First-principles data

At the r2SCAN meta-GGA level, Cs₂Co₃S₄ (Ibam, No. 72) shows a calculated smallest direct band-gap energy Eg,dir of 0.97 eV.

At the r2SCAN meta-GGA level, lithium magnesium phosphate (LiMgPO₄) (R3, No. 146) shows a density ρ of 2.55 g/cc, a formation energy with respect to competing phases of 36 meV per atom and an E_coh per atom of 5.31 eV/atom.

According to r2SCAN meta-GGA, CaRe₂O₆ (C2/m, No. 12) (spin-unpolarized) has a cell volume per atom of 12.6 Å³/atom.

According to DFT (PBE), CsMnO4 (I41/amd) has a formation energy of -1.59 eV/atom.